Calculated properties

GaN(10-10), with one OH on each top Ga and one H on each top N, recoil ejection of Ga(OH) from the surface, kick along the outward normal to the group Ga(OH) as a whole, which has 3 Ga-N bonds to the surface and whose Ga lies 2.15 Å below the highest atom, 0.99 nm² cell at 0 K, one trajectory after a recoil of 12.06 eV
functional: r²SCAN molecular dynamics
largest displacement of any substrate atom when the Ga(OH) fragment breaks free of the surface: 1.44 Å

a-Al₂O₃ between two TaN(001) contacts (4.8 extra O/nm²), N atom (bonded to 6 Ta at 2.19 to 2.29 Å; 3.1 Å from the defect's centre; 2.3 Å into the electrode from the electrode's outer plane) at an N vacancy (in the electrode's outer plane) in a stack
functional: LAK ΔSCF on r²SCAN geometries
remark: atoms' shifts narrowly missed their lab check; one small model of the interface; the stack has a lower, rebuilt form
N 1s XPS peak position in binding energy (EF = 0, calibrated to one measured peak): 397.80 eV
shift in the nitrogen 1s binding energy from its average in the interior of the electrode in the structure without the defect: -0.31 eV